{"compound": "clean Mo(110)", "system": "surface Mo atom (bonded to 10 Mo, and to Ta of the adsorbate; level with the adsorbate-free surface's top heavy atom) beside intact adsorbed Ta(NtBu)(NEt2)3, areal coverage of 0.65 per square nanometer", "method": "r2SCAN ΔSCF on r2SCAN+rVV10 geometries", "remark": "its lab check passed, but had no case like this", "Mo 3d5/2 core-level binding energy relative to EF (calibrated against one experimental peak) [eV]": 227.56, "Mo 3d5/2 binding energy shift relative to the substrate peak [eV]": -0.34, "initial-state Mo 3d5/2 chemical shift referenced to the substrate signal [eV]": -0.35, "final-state component of the Mo 3d5/2 CLS (referenced to the substrate line) [eV]": 0.01}